Formula & Case & Theory & Remark & Result \\
\hline
Si(100)-(2×1):H (one H per dimer atom) & reaction Si-H* + SiHCl3 → Si-Cl* + SiH2Cl2 (ligand's swap with surface hydrogen), in-plane supercell area of 1.18 nm² & r2SCAN+rVV10 & not checked against measurements & ΔE‡ relative to the adsorbed reactants 1.59 eV; transition state energy ETS referenced to the non-interacting reactants 1.28 eV; reverse barrier height measured from the adsorbed product state 1.51 eV; overall ΔE‡ including the desorption step (greatest rise from any state to any that follows it) 1.59 eV \\
α-cristobalite SiO2(101) with 4.9 single silanols per nm² & etch step (*O)2SiF2 + CF4(g) → (*O)SiF3 + *OCF3 (CF4 breaking the Si-O back bond; once the site has reacted with 1 HF), 1.63 nm² cell & RPBE//r2SCAN+rVV10 & r2SCAN+rVV10 missed its lab check on barriers & reaction barrier measured from the adsorbed initial state 3.54 eV; transition state energy ETS referenced to the free reactants 3.73 eV; backward barrier 2.48 eV; effective barrier (largest energy rise from an earlier to a later state along the pathway) 3.73 eV \\